Relaxed structures from a DFT study of Mo((CH3)3CN)2(N(CH3)2)2 adsorbed on Mo(321) precovered with 7.8 H per nm²

They can include metastable forms and reference structures, such as a clean host or a free molecule. Learned potentials proposed many of the starting structures, and made any amorphous part.

A slab (C12H43Mo100N4), relaxed in rev-vdW-DF2 with the first 45 atoms held:
159
Lattice="13.6343 0 0 -5.9991 12.2436 0 0 0 27.5" pbc="T T F"
Mo 0 0 6
Mo 2.363 1.36 6
Mo 4.727 2.721 6
Mo 7.09 4.081 6
Mo 9.453 5.442 6
Mo -1.818 6.802 6
Mo 0.545 8.162 6
Mo 2.909 9.523 6
Mo 5.272 10.883 6
Mo 9.271 0.291 6.841
Mo 11.635 1.652 6.841
Mo 0.364 3.012 6.841
Mo 2.727 4.373 6.841
Mo 5.09 5.733 6.841
Mo 7.453 7.093 6.841
Mo -3.818 8.454 6.841
Mo -1.454 9.814 6.841
Mo 0.909 11.175 6.841
Mo 4.908 0.583 7.683
Mo 7.272 1.943 7.683
Mo 9.635 3.304 7.683
Mo -1.636 4.664 7.683
Mo 0.727 6.025 7.683
Mo 3.09 7.385 7.683
Mo 5.454 8.745 7.683
Mo 7.817 10.106 7.683
Mo -3.454 11.466 7.683
Mo 0.545 0.875 8.525
Mo 2.909 2.235 8.525
Mo 5.272 3.595 8.525
Mo 7.635 4.956 8.525
Mo 9.998 6.316 8.525
Mo -1.272 7.677 8.525
Mo 1.091 9.037 8.525
Mo 3.454 10.397 8.525
Mo 5.817 11.758 8.525
Mo 9.817 1.166 9.366
Mo 12.18 2.526 9.366
Mo 0.909 3.887 9.366
Mo 3.272 5.247 9.366
Mo 5.636 6.608 9.366
Mo 7.999 7.968 9.366
Mo -3.272 9.328 9.366
Mo -0.909 10.689 9.366
Mo 1.454 12.049 9.366
Mo 3.087 0.106 10.183
Mo 5.445 1.475 10.239
Mo 7.808 2.833 10.215
Mo 10.188 4.186 10.221
Mo -1.077 5.542 10.229
Mo 1.271 6.906 10.214
Mo 3.636 8.273 10.214
Mo 5.989 9.642 10.22
Mo -5.286 11.012 10.207
Mo 1.659 9.951 11.048
Mo 12.393 0.429 11.061
Mo 1.137 1.784 11.083
Mo 3.451 3.137 11.067
Mo 5.807 4.496 11.088
Mo 8.193 5.867 11.053
Mo -3.06 7.21 11.057
Mo -0.703 8.575 11.054
Mo 4.017 11.308 11.056
Mo -2.738 10.215 11.814
Mo 7.971 0.682 11.942
Mo 10.358 2.052 11.875
Mo -0.857 3.392 11.912
Mo 1.509 4.761 11.912
Mo 3.832 6.15 11.88
Mo 6.19 7.498 11.881
Mo 8.559 8.858 11.876
Mo -0.403 11.565 11.901
Mo 8.377 3.654 12.745
Mo 1.839 7.743 12.723
Mo -4.675 11.854 12.715
Mo 3.659 0.961 12.81
Mo 5.967 2.329 12.755
Mo 10.761 5.021 12.773
Mo -0.506 6.363 12.76
Mo 4.193 9.144 12.775
Mo 6.564 10.468 12.759
Mo 12.876 1.247 13.501
Mo 6.357 5.418 13.499
Mo 8.72 6.72 13.48
Mo -2.576 8.06 13.477
Mo -0.23 9.413 13.452
Mo 4.51 12.147 13.505
Mo 2.177 10.822 13.566
Mo 3.977 4.01 13.669
Mo 1.715 2.559 13.758
H 7.575 11.702 14.048
H 8.106 4.998 14.194
H 1.533 9.038 14.176
Mo -4.579 9.623 14.218
Mo 8.341 1.613 14.289
Mo 10.944 2.874 14.3
Mo -0.353 4.211 14.328
Mo 1.962 5.653 14.324
H 10.415 6.33 14.28
Mo 4.312 7.094 14.284
H -0.871 7.668 14.26
Mo 6.695 8.371 14.31
Mo -2.237 10.994 14.334
H 3.892 10.454 14.353
Mo 6.088 0.041 14.495
H 11.54 0.961 14.872
H 1.391 11.141 15.23
H 6.709 3.84 15.333
Mo 4.388 1.805 15.387
H 5.981 5.576 15.505
H 2.875 6.876 15.482
H -4.073 11.949 15.519
H -1.666 3.794 15.631
H 0.582 5.33 15.568
H 5.412 7.909 15.627
H 7.898 9.074 15.624
N 6.792 1.638 15.701
N 2.067 1.817 15.813
N 4.65 3.913 15.78
C 5.988 4.479 15.853
N -1.402 11.871 15.958
H 0.463 0.459 16.174
C 1.57 0.494 16.204
H -2.857 9.523 16.203
H -0.478 9.196 16.401
H 9.455 2.327 16.463
H 1.478 3.718 16.64
H 8.355 3.737 16.607
H 2.828 4.723 16.575
H 8.719 0.03 16.834
C 1.496 2.661 16.897
C 3.874 4.574 16.854
H 6.346 4.636 16.884
C 8.601 2.76 17.04
H 0.647 10.405 17.021
C 7.408 1.769 17.081
H 0.445 2.366 17.064
H 4.284 5.578 17.05
H 1.895 0.262 17.233
C -0.332 9.95 17.193
C -2.765 10.088 17.162
C -1.49 10.969 17.181
H -3.695 10.633 17.348
C 8.01 0.44 17.57
H 1.237 11.935 17.746
H 3.911 3.995 17.796
H 5.376 1.925 17.892
H 2.039 2.514 17.852
H -2.671 9.307 17.933
C 6.394 2.275 18.127
H 8.994 2.919 18.058
H 6.364 3.368 18.191
H -0.317 9.423 18.16
H 3.742 0.333 18.447
H 8.547 0.606 18.518
C -1.514 11.765 18.491
H -0.538 12.196 18.73
H 6.649 1.9 19.13
H -1.795 11.097 19.32

A slab (C12H43Mo100N4), relaxed in rev-vdW-DF2 with the first 45 atoms held:
159
Lattice="13.6343 0 0 -5.9991 12.2436 0 0 0 27.5" pbc="T T F"
Mo 0 0 6
Mo 2.363 1.36 6
Mo 4.727 2.721 6
Mo 7.09 4.081 6
Mo 9.453 5.442 6
Mo -1.818 6.802 6
Mo 0.545 8.162 6
Mo 2.909 9.523 6
Mo 5.272 10.883 6
Mo 9.271 0.291 6.841
Mo 11.635 1.652 6.841
Mo 0.364 3.012 6.841
Mo 2.727 4.373 6.841
Mo 5.09 5.733 6.841
Mo 7.453 7.093 6.841
Mo -3.818 8.454 6.841
Mo -1.454 9.814 6.841
Mo 0.909 11.175 6.841
Mo 4.908 0.583 7.683
Mo 7.272 1.943 7.683
Mo 9.635 3.304 7.683
Mo -1.636 4.664 7.683
Mo 0.727 6.025 7.683
Mo 3.09 7.385 7.683
Mo 5.454 8.745 7.683
Mo 7.817 10.106 7.683
Mo -3.454 11.466 7.683
Mo 0.545 0.875 8.525
Mo 2.909 2.235 8.525
Mo 5.272 3.595 8.525
Mo 7.635 4.956 8.525
Mo 9.998 6.316 8.525
Mo -1.272 7.677 8.525
Mo 1.091 9.037 8.525
Mo 3.454 10.397 8.525
Mo 5.817 11.758 8.525
Mo 9.817 1.166 9.366
Mo 12.18 2.526 9.366
Mo 0.909 3.887 9.366
Mo 3.272 5.247 9.366
Mo 5.636 6.608 9.366
Mo 7.999 7.968 9.366
Mo -3.272 9.328 9.366
Mo -0.909 10.689 9.366
Mo 1.454 12.049 9.366
Mo 3.105 0.116 10.224
Mo 5.468 1.468 10.224
Mo 7.815 2.826 10.215
Mo 10.185 4.199 10.203
Mo -1.094 5.555 10.22
Mo 1.267 6.919 10.211
Mo 3.632 8.276 10.219
Mo 5.992 9.646 10.221
Mo -5.267 11.003 10.217
Mo 3.482 3.135 11.05
Mo 12.358 0.418 11.069
Mo 1.109 1.79 11.057
Mo 5.836 4.508 11.052
Mo 8.208 5.851 11.056
Mo -3.074 7.236 11.066
Mo -0.704 8.588 11.064
Mo 1.664 9.947 11.051
Mo 3.994 11.292 11.104
Mo 8.028 0.669 11.936
Mo 10.348 2.061 11.876
Mo -0.92 3.408 11.882
Mo 1.466 4.784 11.887
Mo 3.821 6.136 11.857
Mo 6.187 7.499 11.892
Mo 8.54 8.85 11.87
Mo -2.712 10.25 11.902
Mo -0.3 11.565 11.896
Mo 8.399 3.72 12.726
Mo 1.87 7.726 12.726
Mo 4.211 9.141 12.739
Mo 6.569 10.477 12.735
Mo -4.72 11.838 12.75
Mo 3.69 0.932 12.759
Mo 6.027 2.287 12.756
Mo 10.761 5.023 12.793
Mo -0.511 6.394 12.759
Mo 12.857 1.303 13.463
Mo 1.598 2.645 13.492
Mo 3.969 3.976 13.509
Mo 6.349 5.353 13.474
Mo -2.565 8.057 13.493
Mo -0.211 9.464 13.482
Mo 8.715 6.708 13.55
Mo 4.623 12.133 13.647
Mo 2.188 10.741 13.821
H 0.964 0.917 14.218
H 3.308 2.249 14.243
H 5.694 3.591 14.209
H 1.511 8.985 14.179
Mo -2.201 11.014 14.237
Mo 8.57 1.591 14.296
Mo 10.92 2.946 14.324
Mo -0.366 4.237 14.326
H 8.069 4.961 14.275
Mo 1.96 5.527 14.273
H 10.451 6.332 14.298
Mo 4.352 6.9 14.274
H -0.849 7.687 14.255
Mo 6.705 8.279 14.287
Mo -4.544 9.63 14.291
Mo 6.194 0.253 14.429
H 3.657 5.232 15.16
H 8.384 7.965 15.185
H 4.731 1.684 15.645
H 0.747 5.054 15.642
H 5.649 7.378 15.582
H -3.466 10.55 15.581
H -1.55 3.675 15.673
H 2.252 7.742 15.658
H 4.757 9.556 15.747
H 6.561 9.916 15.709
N 2.471 10.484 15.821
N 5.267 11.593 15.76
H 7.334 12.075 15.793
N 7.312 1.065 16.003
Mo 9.168 0.031 16.113
H 12.231 1.221 16.116
H 6.424 3.641 16.059
H 0.102 9.034 16.06
C 5.538 10.221 16.125
C 12.386 0.142 16.281
C 2.607 8.109 16.642
H 4.863 0.193 16.682
C 4.994 1.296 16.653
H 9.499 3.132 16.734
H 3.708 8.074 16.676
C 2.072 9.529 16.887
C 6.427 1.689 17.037
C 0.54 9.464 16.977
C 6.539 3.219 17.066
H 0.111 10.467 17.119
H 5.653 10.092 17.221
H 4.233 1.72 17.329
H 2.229 7.416 17.409
H 6.523 12.228 17.368
H 7.505 3.543 17.466
N 9.896 1.227 17.563
C 9.949 2.676 17.632
H 10.996 3.03 17.713
H 5.746 3.642 17.704
H 0.234 8.823 17.818
C 2.619 9.997 18.247
H 3.716 9.952 18.265
C 6.711 1.132 18.437
H 6.559 0.043 18.464
H 9.408 3.064 18.522
H 2.295 11.023 18.481
H 4.598 11.829 18.709
C 10.442 0.669 18.789
H 7.737 1.354 18.752
H 11.415 1.136 19.037
H 2.243 9.341 19.047
H 6.017 1.586 19.162
H 9.769 0.852 19.653

A slab (C12H43Mo100N4), relaxed in rev-vdW-DF2 with the first 45 atoms held:
159
Lattice="13.6343 0 0 -5.9991 12.2436 0 0 0 27.5" pbc="T T F"
Mo 0 0 6
Mo 2.363 1.36 6
Mo 4.727 2.721 6
Mo 7.09 4.081 6
Mo 9.453 5.442 6
Mo -1.818 6.802 6
Mo 0.545 8.162 6
Mo 2.909 9.523 6
Mo 5.272 10.883 6
Mo 9.271 0.291 6.841
Mo 11.635 1.652 6.841
Mo 0.364 3.012 6.841
Mo 2.727 4.373 6.841
Mo 5.09 5.733 6.841
Mo 7.453 7.093 6.841
Mo -3.818 8.454 6.841
Mo -1.454 9.814 6.841
Mo 0.909 11.175 6.841
Mo 4.908 0.583 7.683
Mo 7.272 1.943 7.683
Mo 9.635 3.304 7.683
Mo -1.636 4.664 7.683
Mo 0.727 6.025 7.683
Mo 3.09 7.385 7.683
Mo 5.454 8.745 7.683
Mo 7.817 10.106 7.683
Mo -3.454 11.466 7.683
Mo 0.545 0.875 8.525
Mo 2.909 2.235 8.525
Mo 5.272 3.595 8.525
Mo 7.635 4.956 8.525
Mo 9.998 6.316 8.525
Mo -1.272 7.677 8.525
Mo 1.091 9.037 8.525
Mo 3.454 10.397 8.525
Mo 5.817 11.758 8.525
Mo 9.817 1.166 9.366
Mo 12.18 2.526 9.366
Mo 0.909 3.887 9.366
Mo 3.272 5.247 9.366
Mo 5.636 6.608 9.366
Mo 7.999 7.968 9.366
Mo -3.272 9.328 9.366
Mo -0.909 10.689 9.366
Mo 1.454 12.049 9.366
Mo 3.085 0.106 10.182
Mo 5.447 1.473 10.237
Mo 7.808 2.831 10.218
Mo 10.185 4.186 10.225
Mo -1.077 5.543 10.228
Mo 1.272 6.908 10.213
Mo 3.638 8.272 10.211
Mo 5.989 9.641 10.219
Mo -5.286 11.009 10.211
Mo 1.662 9.952 11.048
Mo 12.388 0.426 11.06
Mo 1.141 1.784 11.08
Mo 3.448 3.138 11.062
Mo 5.809 4.497 11.089
Mo 8.19 5.862 11.055
Mo -3.063 7.209 11.055
Mo -0.703 8.575 11.054
Mo 4.023 11.305 11.053
Mo -2.736 10.214 11.815
Mo 10.361 2.048 11.87
Mo -0.855 3.4 11.901
Mo 1.51 4.762 11.915
Mo 3.832 6.152 11.877
Mo 6.192 7.5 11.884
Mo 8.557 8.852 11.875
Mo -0.405 11.565 11.899
Mo 7.973 0.684 11.956
Mo 1.841 7.743 12.72
Mo -4.669 11.847 12.715
Mo 3.66 0.955 12.806
Mo 5.955 2.335 12.756
Mo 8.379 3.634 12.761
Mo 10.78 5.011 12.771
Mo -0.504 6.364 12.758
Mo 4.197 9.143 12.772
Mo 6.568 10.479 12.775
Mo 12.887 1.258 13.461
Mo 6.359 5.413 13.499
Mo 8.724 6.707 13.478
Mo -2.576 8.053 13.47
Mo -0.229 9.412 13.451
Mo 4.52 12.147 13.525
Mo 2.168 10.81 13.559
Mo 3.972 4.01 13.665
Mo 1.73 2.558 13.755
H 7.551 11.715 14.043
H 8.104 4.985 14.2
H 1.528 9.036 14.181
Mo -4.579 9.615 14.219
Mo 8.368 1.582 14.31
Mo 10.955 2.844 14.292
Mo -0.342 4.187 14.33
Mo 1.961 5.66 14.322
H 10.422 6.322 14.277
Mo 4.315 7.099 14.282
H -0.873 7.666 14.259
Mo 6.697 8.368 14.312
H 3.902 10.439 14.327
Mo -2.227 10.993 14.333
Mo 6.103 0.059 14.497
H 10.167 1.156 15.045
H 1.41 11.166 15.231
Mo 4.376 1.81 15.382
H 6.692 3.842 15.373
H 5.964 5.582 15.5
H 2.859 6.911 15.463
H -4.076 11.945 15.486
H -1.594 3.659 15.647
H 0.581 5.322 15.569
H 5.414 7.907 15.629
H 7.916 9.038 15.626
N 6.807 1.652 15.71
N 2.067 1.808 15.813
N 4.622 3.925 15.772
C 5.959 4.49 15.865
N -1.38 11.86 15.957
H -2.834 9.5 16.092
H 0.465 0.444 16.164
C 1.572 0.478 16.187
H -0.451 9.171 16.314
H 2.782 4.751 16.503
H 1.476 3.694 16.672
H 8.198 3.789 16.797
C 3.821 4.6 16.816
H 9.364 2.451 16.863
C 1.501 2.635 16.913
H 6.291 4.665 16.902
H 8.709 0.128 16.973
H 4.229 5.603 17.015
H 0.663 10.351 17.007
C 7.288 1.78 17.142
H 0.454 2.332 17.085
C -0.32 9.892 17.139
C -2.756 10.035 17.074
C -1.479 10.911 17.149
H 1.904 0.228 17.21
C 8.419 2.832 17.283
H -3.686 10.575 17.27
C 7.903 0.464 17.644
H 1.159 11.913 17.704
H 5.18 1.727 17.774
H 3.82 4.031 17.763
H -2.676 9.219 17.81
H 2.054 2.475 17.861
C 6.134 2.197 18.075
H 5.986 3.28 18.096
H -0.324 9.324 18.083
H 8.6 3.025 18.353
H 3.715 0.195 18.494
C -1.532 11.634 18.501
H 8.331 0.614 18.649
H -0.565 12.058 18.787
H 6.333 1.878 19.11
H -1.822 10.913 19.281

A slab (C12H43Mo100N4), relaxed in rev-vdW-DF2 with the first 45 atoms held:
159
Lattice="13.6343 0 0 -5.9991 12.2436 0 0 0 27.5" pbc="T T F"
Mo 0 0 6
Mo 2.363 1.36 6
Mo 4.727 2.721 6
Mo 7.09 4.081 6
Mo 9.453 5.442 6
Mo -1.818 6.802 6
Mo 0.545 8.162 6
Mo 2.909 9.523 6
Mo 5.272 10.883 6
Mo 9.271 0.291 6.841
Mo 11.635 1.652 6.841
Mo 0.364 3.012 6.841
Mo 2.727 4.373 6.841
Mo 5.09 5.733 6.841
Mo 7.453 7.093 6.841
Mo -3.818 8.454 6.841
Mo -1.454 9.814 6.841
Mo 0.909 11.175 6.841
Mo 4.908 0.583 7.683
Mo 7.272 1.943 7.683
Mo 9.635 3.304 7.683
Mo -1.636 4.664 7.683
Mo 0.727 6.025 7.683
Mo 3.09 7.385 7.683
Mo 5.454 8.745 7.683
Mo 7.817 10.106 7.683
Mo -3.454 11.466 7.683
Mo 0.545 0.875 8.525
Mo 2.909 2.235 8.525
Mo 5.272 3.595 8.525
Mo 7.635 4.956 8.525
Mo 9.998 6.316 8.525
Mo -1.272 7.677 8.525
Mo 1.091 9.037 8.525
Mo 3.454 10.397 8.525
Mo 5.817 11.758 8.525
Mo 9.817 1.166 9.366
Mo 12.18 2.526 9.366
Mo 0.909 3.887 9.366
Mo 3.272 5.247 9.366
Mo 5.636 6.608 9.366
Mo 7.999 7.968 9.366
Mo -3.272 9.328 9.366
Mo -0.909 10.689 9.366
Mo 1.454 12.049 9.366
Mo 3.085 0.11 10.191
Mo 5.444 1.475 10.235
Mo 7.807 2.834 10.213
Mo 10.187 4.189 10.222
Mo -1.076 5.544 10.229
Mo 1.273 6.905 10.212
Mo 3.638 8.27 10.204
Mo 5.993 9.642 10.214
Mo -5.286 11.006 10.208
Mo 1.669 9.952 11.046
Mo 12.39 0.432 11.06
Mo 1.14 1.787 11.082
Mo 3.449 3.136 11.072
Mo 5.809 4.5 11.089
Mo 8.194 5.868 11.056
Mo -3.06 7.212 11.053
Mo -0.697 8.576 11.052
Mo 4.02 11.308 11.05
Mo -2.728 10.214 11.815
Mo 7.972 0.688 11.942
Mo 10.349 2.044 11.873
Mo -0.855 3.403 11.904
Mo 1.516 4.755 11.925
Mo 3.832 6.148 11.878
Mo 6.192 7.505 11.882
Mo 8.557 8.864 11.88
Mo -0.394 11.566 11.898
Mo 1.845 7.749 12.72
Mo 4.189 9.15 12.74
Mo -4.664 11.803 12.713
Mo 3.685 0.961 12.81
Mo 5.968 2.341 12.755
Mo 8.375 3.64 12.754
Mo 10.779 5.014 12.771
Mo -0.492 6.368 12.757
Mo 6.537 10.478 12.774
Mo -0.225 9.414 13.448
Mo 12.88 1.288 13.473
Mo 6.364 5.426 13.496
Mo 8.729 6.713 13.476
Mo -2.568 8.067 13.465
Mo 2.196 10.796 13.544
Mo 4.501 12.164 13.506
Mo 4.003 4.01 13.68
Mo 1.723 2.563 13.795
H 0.931 0.807 14.128
H 8.118 4.993 14.187
H 1.535 9.03 14.183
Mo -4.567 9.63 14.223
Mo 8.388 1.588 14.305
Mo 10.94 2.881 14.3
Mo -0.348 4.197 14.34
Mo 1.97 5.637 14.329
H 10.429 6.335 14.271
Mo 4.304 7.119 14.275
H -0.873 7.666 14.258
Mo 6.685 8.387 14.308
Mo -2.214 11.019 14.332
H 6.242 11.806 14.259
Mo 6.129 0.055 14.49
H 10.157 1.175 15.051
H 1.44 11.174 15.221
Mo 4.441 1.829 15.4
H 6.767 3.846 15.384
H 2.817 6.948 15.433
H 6.049 5.594 15.505
H 0.596 5.312 15.582
H 5.406 7.919 15.623
H 7.887 9.11 15.616
H -3.987 11.99 15.611
N 6.822 1.657 15.714
H -1.607 3.687 15.657
N 4.694 3.949 15.772
N 2.172 1.861 15.9
C 6.036 4.501 15.868
N -1.345 11.841 15.96
H -2.849 9.51 16.108
H 0.584 0.502 16.338
C 1.691 0.535 16.312
H -0.469 9.135 16.268
H 2.858 4.798 16.491
H 1.559 3.76 16.719
C 3.903 4.669 16.793
H 9.375 2.412 16.908
H 8.225 3.764 16.88
H 6.361 4.675 16.909
H 4.308 5.684 16.934
H 8.728 0.12 16.987
C 1.612 2.709 16.988
H 0.682 10.276 16.969
C -0.311 9.838 17.104
C -2.744 10.034 17.092
C -1.447 10.883 17.148
C 7.292 1.755 17.153
H 0.574 2.393 17.187
H 2.068 0.298 17.32
C 8.432 2.79 17.334
H -3.661 10.59 17.307
C 7.89 0.423 17.633
H 1.151 11.867 17.619
H 5.177 1.691 17.769
H 3.922 4.15 17.769
H -2.667 9.213 17.823
H 2.183 2.587 17.93
H -0.317 9.252 18.036
C 6.127 2.171 18.071
H 5.974 3.254 18.078
H 8.605 2.946 18.412
H 3.801 0.155 18.541
C -1.457 11.586 18.512
H 8.269 0.533 18.662
H -0.479 11.992 18.783
H 6.315 1.862 19.111
H -1.737 10.854 19.285

A slab (C12H43Mo100N4), relaxed in rev-vdW-DF2 with the first 45 atoms held:
159
Lattice="13.6343 0 0 -5.9991 12.2436 0 0 0 27.5" pbc="T T F"
Mo 0 0 6
Mo 2.363 1.36 6
Mo 4.727 2.721 6
Mo 7.09 4.081 6
Mo 9.453 5.442 6
Mo -1.818 6.802 6
Mo 0.545 8.162 6
Mo 2.909 9.523 6
Mo 5.272 10.883 6
Mo 9.271 0.291 6.841
Mo 11.635 1.652 6.841
Mo 0.364 3.012 6.841
Mo 2.727 4.373 6.841
Mo 5.09 5.733 6.841
Mo 7.453 7.093 6.841
Mo -3.818 8.454 6.841
Mo -1.454 9.814 6.841
Mo 0.909 11.175 6.841
Mo 4.908 0.583 7.683
Mo 7.272 1.943 7.683
Mo 9.635 3.304 7.683
Mo -1.636 4.664 7.683
Mo 0.727 6.025 7.683
Mo 3.09 7.385 7.683
Mo 5.454 8.745 7.683
Mo 7.817 10.106 7.683
Mo -3.454 11.466 7.683
Mo 0.545 0.875 8.525
Mo 2.909 2.235 8.525
Mo 5.272 3.595 8.525
Mo 7.635 4.956 8.525
Mo 9.998 6.316 8.525
Mo -1.272 7.677 8.525
Mo 1.091 9.037 8.525
Mo 3.454 10.397 8.525
Mo 5.817 11.758 8.525
Mo 9.817 1.166 9.366
Mo 12.18 2.526 9.366
Mo 0.909 3.887 9.366
Mo 3.272 5.247 9.366
Mo 5.636 6.608 9.366
Mo 7.999 7.968 9.366
Mo -3.272 9.328 9.366
Mo -0.909 10.689 9.366
Mo 1.454 12.049 9.366
Mo 3.093 0.112 10.219
Mo 5.45 1.466 10.219
Mo 7.82 2.842 10.204
Mo 10.179 4.192 10.21
Mo -1.094 5.551 10.222
Mo 1.267 6.913 10.223
Mo 3.632 8.281 10.216
Mo 6.001 9.634 10.221
Mo -5.264 11.004 10.226
Mo 5.841 4.51 11.049
Mo 12.383 0.412 11.057
Mo 1.112 1.778 11.064
Mo 3.476 3.145 11.062
Mo 8.207 5.876 11.062
Mo -3.056 7.217 11.065
Mo -0.7 8.579 11.067
Mo 1.632 9.936 11.082
Mo 4.008 11.299 11.071
Mo 7.981 0.698 11.911
Mo 10.358 2.047 11.857
Mo -0.917 3.4 11.88
Mo 1.454 4.765 11.876
Mo 3.813 6.132 11.87
Mo 6.182 7.503 11.878
Mo 8.564 8.869 11.898
Mo -2.674 10.202 11.873
Mo -0.365 11.568 11.914
Mo 6.052 2.387 12.715
Mo 8.42 3.672 12.745
Mo 1.87 7.743 12.733
Mo 3.673 0.912 12.764
Mo 10.767 5.002 12.783
Mo -0.488 6.37 12.758
Mo 4.194 9.092 12.779
Mo 6.569 10.457 12.767
Mo -4.664 11.798 12.77
Mo 12.86 1.26 13.493
Mo 1.603 2.62 13.492
Mo 3.959 3.977 13.49
Mo 6.312 5.375 13.502
Mo 8.695 6.7 13.502
Mo -2.58 8.063 13.484
Mo 4.51 12.134 13.483
Mo 2.098 10.77 13.569
Mo -0.171 9.424 13.721
H 5.697 3.614 14.236
H -0.855 7.605 14.205
Mo -4.544 9.616 14.234
H 3.855 10.367 14.244
H 0.951 0.874 14.251
Mo 8.548 1.449 14.301
H 3.314 2.227 14.253
Mo 10.931 2.855 14.323
Mo -0.383 4.174 14.318
H 8.052 4.974 14.253
Mo 1.974 5.552 14.319
H 10.411 6.318 14.276
Mo 4.392 6.891 14.33
Mo 6.704 8.286 14.324
H 6.239 11.771 14.267
Mo 6.069 0.388 14.405
Mo -2.11 11.036 14.422
H 0.82 4.831 15.63
H 3.322 5.979 15.609
H 5.437 7.815 15.646
H 7.87 9.117 15.6
H -1.613 3.672 15.664
H 0.996 7 15.668
H 2.285 8.295 15.732
H -3.709 12.077 15.914
N 7.57 0.907 15.985
N 0.288 8.97 15.954
Mo 1.056 11.029 16.019
N -0.998 11.656 16.033
H 7.315 3.767 16.076
C 1.329 7.963 16.15
H 9.465 2.984 16.17
H 4.182 11.764 16.193
H 3.803 1.807 16.43
H -1.161 7.476 16.402
H -1.738 9.147 16.57
H 5.888 2.924 16.671
C -0.873 8.495 16.724
H -3.359 10.445 16.651
H 4.716 10.192 16.845
C -3.32 11.542 16.811
C 6.929 3.163 16.91
C 4.046 11.057 17.026
C 7.791 1.903 17.101
C 9.265 2.378 17.092
N 2.666 10.623 17.108
H 9.98 1.548 17.162
H 1.461 7.704 17.216
C -1.903 12.022 17.177
C 4.003 1.294 17.384
H -4.047 11.76 17.61
H 4.918 1.701 17.82
H 6.951 3.786 17.819
H -0.634 8.449 17.804
H 9.446 3.077 17.924
H 4.375 11.545 17.966
H 3.175 1.523 18.074
C 2.452 9.869 18.337
H 3.094 8.968 18.373
H 1.402 9.553 18.438
C 7.554 1.27 18.477
H -1.711 10.265 18.475
C -1.473 11.335 18.483
H 8.214 0.405 18.624
H 6.518 0.938 18.595
H -0.392 11.441 18.652
H 2.699 10.486 19.224
H 7.762 2.007 19.268
H -1.996 11.792 19.337
